When Cs2NaH (R-3m) is calculated with r2SCAN+rVV10, the atomic volume is 48.2 Å³/atom.